First-principles data

Calculations on a Ga_Al center in zinc-blende aluminum arsenide (neutral charge state, defect density 1×10²⁰ cm⁻³) with r²SCAN + T-matrix and Boltzmann transport (remark: this method missed its lab check) yield a relative reduction in κph (300 K) of 42 % and a Δ(1/κ) at room temperature of 7.1 m K/kW.
With HSE06 hybrid DFT, we obtain for the (H_i + H_i) complex in zircon (ZrSiO4) (most stable geometry for each charge state) (remark: the pair may not be bound; not checked against measurements) a change in charged-state formation energy at EF = VBM, q = +2, hydrostatic ΔV/V = -1.5% of 84 meV, a change in charged-state formation energy at EF = VBM, q = +2, hydrostatic ΔV/V = +1.5% of -85 meV, a change in defect formation energy at -2% biaxial strain in the (001) plane for charge state +2, with the Fermi level at the VBM of 133 meV, a change in defect formation energy at +2% biaxial strain in the (001) plane for charge state +2, with the Fermi level at the VBM of -107 meV, a ΔE_form (-1% strain, uniaxial stress ∥ [100], q = +2, EF at VBM, most stable orientation) of 24 meV and a ΔE_form (+1% strain, uniaxial stress ∥ [100], q = +2, EF at VBM, most stable orientation) of -36 meV.
Calculations on the gas-phase dissociative electron attachment e⁻ + CH2SiMe3 → CH3Si(CH2)CH3 + CH3⁻ (parent molecule: trimethylsilylmethyl radical) with B2GP-PLYP-D3(BJ)//ωB97X-D3(BJ) (remark: not checked against measurements) yield a thermodynamic threshold (T = 0 K) of 2.30 eV.
Calculations on the reaction O-H* + Ru(tmm)(CO)3 → O-Ru(CO)3(tmm·H)* (Ru(tmm)(CO)3 = tricarbonyl(trimethylenemethane)ruthenium) on amorphous SiO2 with 4.1 OH per nm² (1.45 nm² cell) with r²SCAN+rVV10 (remark: this method missed its lab check on barriers; one patch of a glass that a learned potential made; the reference surface relaxed to a lower form; the slab has a lower form) yield an activation barrier from the adsorbed state of 1.03 eV and an apparent barrier (transition state vs. separated reactants) of 0.17 eV.
With RPBE//rev-vdW-DF2, we obtain for the surface reaction cyclo[CCCH2CHCHCHCHCH](ads) → cyclo[CCCH2CHCHCCHCH](ads) + H(ads) on IrAl(110) with mixed Al/Ir termination an Ea from the adsorbed reactant of 1.46 eV.
Calculations on an isolated pair of neutral K and V atoms (lowest electronic state found, relative to the separate atoms) with scalar-relativistic PBE0 (remark: not checked against measurements) yield a potential energy of interaction with the atoms 0.5 Å apart of 893.8 eV, a potential energy of interaction with the atoms 0.6 Å apart of 528.6 eV, a potential energy of interaction with the atoms 0.7 Å apart of 314.4 eV, a potential energy of interaction with the atoms 0.8 Å apart of 186.6 eV, a potential energy of interaction with the atoms 0.9 Å apart of 117.9 eV and a potential energy of interaction with the atoms 1 Å apart of 78.98 eV.
Calculations on VCoB3 in #63 (crystal structure from r2SCAN, cell edges c, a, b in order of increasing length) with r2SCAN meta-GGA yield a Sharvin conductance per unit area through the (001) plane of 0.653 ×10¹⁵ S/m², a Sharvin conductance per unit area through the (100) plane of 0.631 ×10¹⁵ S/m², a Sharvin conductance per unit area through the (010) plane of 0.337 ×10¹⁵ S/m², a Sharvin conductance per unit area through the (110) plane of 0.624 ×10¹⁵ S/m², a Sharvin conductance per unit area through the (101) plane of 0.616 ×10¹⁵ S/m² and a Sharvin conductance per unit area through the (011) plane of 0.646 ×10¹⁵ S/m².
Calculations on koutekite (Cu5As2) (crystal structure from r2SCAN, cell edges c, a, b in order of increasing length) with LAK yield a (ρ₀λ)_a, constant mean free path of 13.9 ×10⁻¹⁶ Ω m², a ρλ along the b axis at constant λ of 15.3 ×10⁻¹⁶ Ω m², a ρ₀λ product along c (constant mean free path approximation) of 14.5 ×10⁻¹⁶ Ω m² and a ρλ product (constant mean free path, from the direction-averaged conductivity) of 14.5 ×10⁻¹⁶ Ω m².